Computed values

compound & space group & system & theory & remark & result \\
\hline
InP & P6$_3$mc, No. 186 & B4 structure, fully relaxed (pure) shear in the (10$\bar{1}$0)[$\bar{1}$2$\bar{1}$0] system & r2SCAN meta-GGA & - & lowest phonon frequency on a small supercell's q-grid at shear strain γ = 24.5% (zone-center acoustic modes omitted, negative for an unstable mode) 1.16 THz \\
Si & P6$_3$/mmc, No. 194 & hexagonal-diamond structure, in tension along [0001], other stresses relaxed & r2SCAN meta-GGA & - & frequency of the softest non-translational phonon mode in a small supercell under 15% tensile strain (negative values denote imaginary modes) 3.00 THz \\
NbSi$_2$ & P6$_2$22, No. 180 & C40, tension ∥ [2$\bar{1}$$\bar{1}$0], all other σ$_{ij}$ = 0 & r2SCAN meta-GGA & - & frequency of the softest non-translational phonon mode in a small supercell under 15% tensile strain (negative values denote imaginary modes) 1.75 THz \\
Al$_3$Ti & I4/mmm, No. 139 & tI8 D0₂₂, stretched along [001] under uniaxial stress & r2SCAN meta-GGA & - & frequency of the softest non-translational phonon mode in a small supercell under 15% tensile strain (negative values denote imaginary modes) 2.09 THz; frequency of the softest non-translational phonon mode in a small supercell under 20% tensile strain (negative values denote imaginary modes) 0.39 THz \\
Mo$_5$Si$_3$ & I4/mcm, No. 140 & W$_5$Si$_3$ prototype, [110] tensile loading, all other stresses zero & r2SCAN meta-GGA & - & ν$_{min}$ of the Γ optical modes at 10% tensile strain, imaginary as negative 2.32 THz \\
Al$_2$Cu & I4/mcm, No. 140 & C16 structure, (110)[001] shear, all other stress components relaxed & r2SCAN meta-GGA & past the first instability in r2SCAN & lowest phonon frequency on a small supercell's q-grid at shear strain γ = 24.5% (zone-center acoustic modes omitted, negative for an unstable mode) -1.22 THz \\
Os & P6$_3$/mmc, No. 194 & [2$\bar{1}$$\bar{1}$0] tensile deformation with full transverse and shear relaxation & r2SCAN meta-GGA & - & frequency of the softest non-translational phonon mode in a small supercell under 10% tensile strain (negative values denote imaginary modes) 1.35 THz \\
ZnTe & F$\bar{4}$3m, No. 216 & [111] tensile deformation with full transverse and shear relaxation & r2SCAN meta-GGA & - & frequency of the softest non-translational phonon mode in a small supercell under 12.5% tensile strain (negative values denote imaginary modes) 1.36 THz \\